iron telluride (No. 38) by r2SCAN, from the Fermi surface => ⟨ω<sub>p</sub>⟩ 1.66 eV
Li<sub>2</sub>PtH<sub>3</sub> (No. 71) by r²SCAN => density 6.40 g cm⁻³, formation energy with respect to competing phases 21 meV atom⁻¹, crystal binding energy relative to isolated atoms 3.12 eV per atom, D(E<sub>F</sub>) 0.08 per eV per atom
ordered Ga<sub>0.5</sub>Al<sub>0.5</sub>N (No. 33) by HSE => theoretical energy gap 4.40 eV
Zr<sub>7</sub>N (No. 148) by GGA-PBEsol => density 6.73 g cm⁻³, D(E<sub>F</sub>) 1.33 per eV per atom
1T-PtS2 (P-3m1) by r2SCAN+D4 => density 7.58 g cm⁻³, formation energy with respect to competing phases -87 meV atom⁻¹; vs experiment: density 7.66 g/cm³ (298 K)
orthorhombic TiPd martensite by r²SCAN => theoretical energy gap 0.00 eV
LuAlF<sub>6</sub> (No. 149) by r2SCAN, of the electrons alone, at long wavelengths => n 1.455, birefringence 0.018
Li<sub>3</sub>AlP<sub>2</sub> (No. 115), temperature: 600, doping: 20 by r²SCAN => conductivity effective mass at an electron concentration of 10²⁰ cm⁻³ and 600 K 0.67 m_e, n-type N<sub>v</sub>*K* at 600 K and a carrier density of 10²⁰ cm⁻³ 3.6, n-type PF_max (best axis, 600 K, τ = 10 fs) 58.5 μW/(cm K²), hole conductivity effective mass m*<sub>c</sub> (p = 10²⁰ cm⁻³, T = 600 K) 0.62 m_e, p-type N<sub>v</sub>*K* at 600 K and a carrier density of 10²⁰ cm⁻³ 10.9, peak thermoelectric power factor (PF) for holes along the most favourable axis at 600 K with a constant relaxation time of 10 fs 116.8 μW/(cm K²)